Simulation summary

* aminated m-HfO₂(001) carrying 3.8 μ2-NH₂ and 3.8 μ2-OH per nm², band of the antisymmetric Hf-O stretch of OH bonded to two Hf (mixed with the antisymmetric Hf-N stretch of NH bonded to three Hf; one mode per cell) at the reacting site after the step N-H* + HfCl4 → N-HfCl3* + HCl, simulation cell of 1.1 nm²: r2SCAN+rVV10 (remark: the product may have lower forms; less sure, as it couples to atoms that were held) assigned motion's contribution to the vibrational band 46 %
* zinc-blende ZnS, substitutional chromium on the zinc site (Cr_Zn), ground-state structure at each charge state q: HSE06 (remark: not checked against measurements) ΔE_form at ε_vol = -1.5% (hydrostatic), q = -1, EF at VBM 25 meV, ΔE_form at ε_vol = +1.5% (hydrostatic), q = -1, EF at VBM -27 meV, strain-induced change in formation energy of the defect in charge state -1 with the Fermi level at the valence band maximum, most favourable orientation, (001) biaxial strain of -2% -39 meV, strain-induced change in formation energy of the defect in charge state -1 with the Fermi level at the valence band maximum, most favourable orientation, (001) biaxial strain of +2% -130 meV, formation energy at -1% strain under [110] uniaxial stress relative to the unstrained crystal, charge state -1, energetically most favourable orientation, Fermi level at the valence band maximum -36 meV, formation energy at +1% strain under [110] uniaxial stress relative to the unstrained crystal, charge state -1, energetically most favourable orientation, Fermi level at the valence band maximum -34 meV
* GaF₃(01-12) at its fivefold site, reaction Ga* + 3 F* + pyridine(g) → Ga vacancy + GaF3(py)(g) (py = pyridine) at a top Ga atom (originally bonded to 5 F), cell area 2.01 nm²: rev-vdW-DF2//r2SCAN+rVV10 (remark: not checked against measurements) energy change of the overall reaction per etched atom 2.06 eV
* rhombohedral dibismuth triselenide (R-3m), substitutional zinc on the bismuth site (Zn_Bi): DD-RSH-CAM r_min(Zn–Se), charge state q = -1 2.44 Å, displacement of Zn from the lattice site in charge state -1 1.02 Å
* amorphous phase of In-Ga-Zn-O with 2:1:1 cation stoichiometry, O atom (bonded to 1 In, 1 Ga and 2 Zn; 2.90 Å from the defect) at interstitial H (charge -1; as H on metal; nearest metals In at 1.8 Å, In at 1.9 Å, Zn at 2.7 Å, Zn at 3.0 Å and In at 3.2 Å): r2SCAN (remark: such values missed their lab check; a learned potential made the glass; usually not the lowest form at this charge) oxygen-17 quadrupolar coupling C_Q 3.64 MHz, EFG tensor asymmetry 0.56
* gas-phase protolysis MoH2(EtCp)2 + N2H4 → MoH2(NH2NH)(EtCp) + EtCpH, EtCpH: 1-ethylcyclopentadiene: transition-state theory with Eckart tunneling on ωB97M-V//ωB97X-D3(BJ) (remark: this method missed its lab check on rates) base-10 logarithm of the high-pressure-limit probability of reaction per collision at 100 °C -28.3, base-10 logarithm of the high-pressure-limit probability of reaction per collision at 200 °C -23.6, base-10 logarithm of the high-pressure-limit probability of reaction per collision at 300 °C -20.6, base-10 logarithm of the high-pressure-limit probability of reaction per collision at 400 °C -18.4
* Al(111) (clean surface), F atom (bonded to Al of the surface) of reacted ClF3 (split into Cl (on Al) and 3 × F (on Al)), areal coverage of 0.91 per square nanometer: r2SCAN ΔSCF on r2SCAN+rVV10 geometries (remark: its lab check passed, but had no case like this; other products may be lower) F 1s binding energy (referenced to the Fermi level, calibrated to one measured line) 684.79 eV
* Si(111), with one H on each top Si atom, after 5.2 exchanges per nm² of H for Cl, one impact of a neutral 25 eV Ar atom, incident along the normal, on a line that passes 1.16 Å from Cl 2.0 Å above the top and 1.16 Å from Si 0.1 Å below the top, slab at 0 K, depths below the host's highest atom, negative above it: r2SCAN molecular dynamics (remark: one trajectory, not a mean) projectile kinetic energy Ek at time 1.2 fs 25.01 eV, projectile kinetic energy Ek at time 7.1 fs 24.94 eV, projectile kinetic energy Ek at time 13 fs 24.16 eV, projectile kinetic energy Ek at time 19 fs 20.35 eV, projectile kinetic energy Ek at time 24.1 fs 14.73 eV, projectile kinetic energy Ek at time 26.8 fs 12.75 eV
* amorphous Al₂O₃ on an amorphous In₃GaZn₂O₈ substrate, Al atom (bonded to 3 O at 1.74 to 1.80 Å and 1 N at 1.80 Å; bonded to the added N; 0.4 Å into the amorphous Al2O3 from the interface) at an O vacancy with added N (charge -1; 0.1 Å into the amorphous In3GaZn2O8 from the interface) in a stack: HSE06 ΔSCF (remark: atoms' shifts narrowly missed their lab check; one small model of the interface; the frozen core made Al's shifts 12% off in test molecules) Al 2p core-electron binding energy shift (ΔCEBE), zeroed at the interior average of the amorphous Al₂O₃ film without the defect -0.99 eV
* Pd substituting for one Sc atom in the outermost atomic layer of Sc-terminated ScSi(010), c shortest, b longest axis (c < a < b): rev-vdW-DF2 vertical offset of Pd above the highest atoms of the clean substrate -0.42 Å, off-site relaxation distance of palladium 0.42 Å, nearest-neighbor Pd–Si distance 2.59 Å, nearest-neighbor Pd–Sc distance 2.93 Å, Bader net atomic charge Q(Pd) -0.59 e, maximum displacement of the host atoms 0.06 Å
* InMe3 adsorbed on α-cristobalite SiO2(101) with 4.9 Si-H per nm², molecular adsorption, coverage 0.61 nm⁻²: r2SCAN+rVV10 (remark: not checked against measurements) binding energy to the surface (negative if bound) -0.56 eV
* alpha-quartz germanium(IV) oxide, hydrogen interstitial adjacent to substitutional aluminum on the germanium site (Hᵢ–Al_Ge), charge +1, spin 1/2, about C1 symmetry, nucleus: O with 1 Al at 1.82 Å and 1 Ge at 1.83 Å, with the most spin: r2SCAN on HSE06 geometries (remark: HSE06, which gave the structure, may spread the hole too far; in a test radical the isotropic part was over 25% off the all-electron value) isotropic hyperfine parameter a for ¹⁷O -77.5 MHz, electron–nuclear dipolar coupling constant T for ¹⁷O (A∥ = A_iso + 2T) -98.7 MHz
* bare Ir(111), ordered monolayer of the sulfonic acid C6H6O3S (R-SO3H → RSO3* + ½ H2, R = phenyl), 5.24 molecules per nm², 2 per cell: optB88-vdW on rev-vdW-DF2 geometries (remark: not checked against measurements; noisy by about 0.05 eV) WF of the uncoated surface 5.77 eV
* Br adsorbed on clean ZrN(100), coverage 7.2 nm⁻², removal of one surface atom as ZrBr(g), cell area 0.84 nm²: rev-vdW-DF2//r2SCAN+rVV10 (remark: not checked against measurements; an upper bound) lowest-energy removal cost among the sites examined, any ligands taken off the surface 8.34 eV
* wurtzite ZnO (P63mc), Cu on Zn's site next to Sn on Zn's site, charge +2, spin 1/2, about C1 symmetry, nucleus: O with 1 Cu at 1.90 Å and 3 Zn at 1.97 to 2.00 Å, 1.9 Å from the atom with the most spin: r2SCAN on HSE06 geometries e²qQ/h for ¹⁷O -1.42 MHz, Voronoi spin population of the atom 0.073 electrons
* non-crystalline Ga-Zn oxide of metal composition Ga:Zn = 1:5, Zn atom (bonded to 4 O; 3.94 Å from the defect) at an O vacancy holding one H (charge +1; as H on metal; the missing O was bonded to 1 Ga and 3 Zn; nearest metals Ga at 1.7 Å, Zn at 2.0 Å, Zn at 2.3 Å, Zn at 2.4 Å and Zn at 3.4 Å): r2SCAN (remark: not checked against measurements; a learned potential made the glass; without the cell's charged background, about 0.2 eV higher per unit of positive charge; with the core hole its sign may differ) initial-state contribution to the Zn 1s binding energy shift from the average over Zn atoms in the defect-free film 0.04 eV, initial-state Zn 1s core-level binding energy shift relative to the same atom in the defect-free structure 0.34 eV
* elemental rhodium (Fm-3m), antimony diffusion via vacancies, occupying the Rh lattice site, associated with a missing Rh atom: optB86b-vdW on r2SCAN geometries (remark: the same calculation in r2SCAN missed its lab check on differences between solutes) diffusion activation energy at the equilibrium vacancy concentration 3.53 eV, diffusion activation energy at constant vacancy concentration 1.48 eV
* Mo on Hf's site in a stack of monoclinic HfO2(010) between Mo(110) electrodes, 10.4 Å from the electrode's outer plane at interface 1, in the monoclinic HfO2, at a site bonded to 7 O, 9.4×10¹³ per cm²: r2SCAN (remark: one site in one model; not checked against measurements) formation energy at the electrode's Fermi level (against bcc Mo and hcp Hf) 5.75 eV
* gas-phase ion-pair formation e⁻ + MoCl3(NMe2) → MoCl3⁻ + NMe2⁺ (rearranged) + e⁻: B2GP-PLYP-D3(BJ)//ωB97X-D3(BJ) (remark: not checked against measurements) thermochemical onset at 0 K 6.42 eV
* amorphous phase of In-Ga-Zn-O with 2:3:1 cation stoichiometry, O atom (bonded to 1 In, 1 Ga and 1 Zn; to 2 In, 1 Ga and 1 Zn without the defect; 3.24 Å from the defect) at an O vacancy holding one H (charge -1; as H on metal; the missing O was bonded to 3 In and 1 Ga; nearest metals Ga at 2.0 Å, In at 2.3 Å, In at 2.3 Å, In at 2.4 Å and Ga at 2.8 Å): r2SCAN (remark: not checked against measurements; a learned potential made the glass; it may ionize in a larger cell; metals trap two of the electrons, and in HSE06 such forms are almost never as stable as charge +1; includes a lasting rearrangement of the glass; without the cell's charged background, about 0.2 eV higher per unit of positive charge; with the core hole its sign may differ) initial-state contribution to the O 1s binding energy shift from the average over O atoms in the defect-free film -0.72 eV, initial-state O 1s core-level binding energy shift relative to the same atom in the defect-free structure -0.26 eV
* bare Ti(0001), C atom (in C6H12NSi2; bonded to H and Si, and to 3 Ti of the surface; one of 3 alike) of reacted SiMe3(NHSiMe3) (split into C6H12NSi2 (on Ti) and 7 × H (on Ti)), coverage 0.84 per nm²: PBEsol ΔSCF on r2SCAN+rVV10 geometries (remark: its lab check passed, but had no case like this; other products may be lower) C 1s binding energy (referenced to the Fermi level, calibrated to one measured line) 282.56 eV
* threefold-coordinated Si atom (O_3≡Si•) near the interface of SiO₂ on Si(001) (model 2), 2.6 Å into the amorphous SiO2 from interface 1, total charge 0, reaction: Si• + H2O → Si-OH + H: r2SCAN (remark: one path at one site in one model; the bonds that change differ from those named; the products have a lower arrangement; only H's modes are counted; not checked against measurements) ZPE correction to Ea,fwd with ordinary hydrogen (protium) -0.219 eV, zero-point energy of the transition state minus that of the reactant state, with deuterium -0.155 eV, zero-point shift of the backward barrier, protium 0.012 eV, ΔZPE‡_rev (D) 0.009 eV
* beta-ZrF₄ (100), ligand transfer F* + HCOOH → HCOO* + HF, which hands HCOO to a top Zr atom (originally bonded to 6 F), cell area 1.54 nm²: rev-vdW-DF2//r2SCAN+rVV10 (remark: not checked against measurements) pre-reaction adsorption energy, negative for a bound state -1.32 eV, final-state energy before desorption, relative to the separated reactants -0.13 eV, reaction energy from the separated reactants to the separated products, in the surface's lowest form found -0.33 eV
* fluorinated monoclinic HfO2(-111), with 18.3 F per nm², reaction Hf(CH3COO)* + F* + CH3COOH(g) → Hf(CH3COO)2* + HF(g) at a top Hf atom (originally bonded to 6 F; already out on the surface, 6.3 Å from its lattice site), in a rebuilt form of the surface, 1.31 nm² cell: ωB97M-V//r2SCAN+rVV10 (remark: not checked against measurements; the surface has many rebuilt forms, and lower ones may exist; the surface is metastable, as it has a lower form) ΔE_uptake of the ligand -0.61 eV
* monoclinic ZrO2 (P21/c), Ga on Zr's site next to N on O's site, charge -1, spin 1/2, on the O site with 3 Zr at a mean 2.09 Å, about C1 symmetry, nucleus: O with 4 Zr at 2.13 to 2.30 Å, 3.06 Å from the atom with the most spin: HSE06 (remark: this charge is never the stable one) smallest-magnitude principal value of the ¹⁷O hyperfine tensor -2.37 MHz, ¹⁷O HFC principal value Aii (second largest in magnitude) -2.41 MHz, oxygen-17 hyperfine interaction tensor eigenvalue farthest from zero -8.34 MHz, core-polarisation term of the isotropic ¹⁷O HFCC 1.37 MHz
* OH-terminated anatase TiO₂(001) (4.7 terminal OH nm⁻²), C atom (bonded to 2 H and 2 C; one of 4 alike) of intact adsorbed HexSH, areal coverage of 0.78 per square nanometer: r2SCAN ΔSCF on r2SCAN+rVV10 geometries (remark: its lab check passed, but had no case like this; the real surface's full reconstruction is left out) EB(C 1s) (adsorbate-free surface E_vac = 0, calibrated to one experimental line) 289.82 eV
* gaseous RuH(PF3)4, name: hydridotetrakis(trifluorophosphine)ruthenium: binary-encounter-Bethe (BEB) theory on G0W0 levels//ωB97X-D3(BJ) (remark: not checked against measurements) total electron-impact ionization cross section at the peak 29.1 Å², position of the maximum in the electron ionisation cross-section 104 eV
* Si–Si bond oxidation by H₂O₂ in the presence of NH₃ in water (SiF₃-SiH₃ cluster model of Si), 3 additional explicit water molecules, 1 M preassociated etchant, stepwise oxidation: ωB97M-V/SMD//B3LYP-D4 (remark: this method missed its lab check) Eel(reactant complex) − Eel(separated reactants) -24.3 kJ/mol, electronic energy of the first transition state (Si-O bond formation) relative to the separated reactants -24.7 kJ/mol, electronic energy of the first intermediate (adduct) relative to the separated reactants -35.8 kJ/mol, second-step (H transfer) transition-state electronic energy relative to the reactants at infinite separation -19.3 kJ/mol, relative electronic energy of the second intermediate (adduct, separated reactants set to zero) -90.7 kJ/mol, electronic energy of the third transition state relative to the separated reactants (Si-O forms, Si-Si breaks, O-O breaks and H transfer) -48.7 kJ/mol
* hafnium(III) nitride (Fm-3m), carbon interstitial migration, C on the N sublattice in equilibrium, displaced N ejected, ambient 1 bar CH₄ plus 1 bar H₂, dilute-limit, compound formation neglected: RPBE + harmonic transition-state theory on rescaled r2SCAN geometries and vibrations (remark: not checked against measurements; reaching this path from the most stable site may cost more) log10 permeability in atoms/(m·s) at 100 °C -69.6, log10 permeability in atoms/(m·s) at 400 °C -26.2, log10 permeability in atoms/(m·s) at 800 °C -5.8
* zinc-blende GaP (F-43m), Au on Ga's site, charge +1, spin 3/2, about Td symmetry, nucleus: Ga with 4 P at 2.36 Å, 6.67 Å from the atom with the most spin, mean of 12 alike: r2SCAN on HSE06 geometries (remark: the ground state is unsure; the isotropic part lacks core polarization; in a test radical the isotropic part was over 25% off the all-electron value) ⁶⁹Ga isotropic hyperfine coupling -3.81 MHz, anisotropic part (A∥ − a_iso)/2 of the ⁶⁹Ga hyperfine interaction -0.14 MHz
* gas-phase abstraction Co(Me-amd)2 + OH → Co(CH3NC(CH2)NCH3)(Me-amd) + H2O, Me-amd: N,N'-dimethylacetamidinate: ωB97X-D3(BJ) activation entropy at 298 K and 1 bar (from separated reactants, quintet path) -143.2 J/(mol K), zero-point contribution to the activation enthalpy (from separated reactants, quintet path) -4.0 kJ/mol
* aluminium arsenide (F-43m), stretched along [100] with all other stress components relaxed to a constant 2 GPa hydrostatic tension, stress and strain in excess of their hydrostatic values: r2SCAN ε_trans (⊥ load, ⊥ [010]) at ε_axial = +15% -3.2 %, ε_trans (⊥ load, ⊥ [010]) at ε_axial = +17.5% -3.5 %, ε_trans (⊥ load, ⊥ [010]) at ε_axial = +20% -3.7 %, ε_trans (⊥ load, ⊥ [010]) at ε_axial = +22.5% -3.8 %, ε_trans (⊥ load, ⊥ [010]) at ε_axial = +25% -3.9 %, ε_trans (⊥ load, ⊥ [010]) at ε_axial = +27.5% -3.9 %